Task: estimate the r2SCAN result for the point defect Ti_Al in luzonite Ga0.75Al0.25As (space group #215) (ordered alloy).
Answer: nearest-neighbour Ti–As distance, charge state +1 2.48 Å, Ti displacement from the ideal lattice site, charge state +1 0.01 Å, nearest-neighbour Ti–As distance, charge state 0 2.52 Å, Ti displacement from the ideal lattice site, charge state 0 0.01 Å, nearest-neighbour Ti–As distance, charge state -1 2.53 Å and Ti displacement from the ideal lattice site, charge state -1 0.00 Å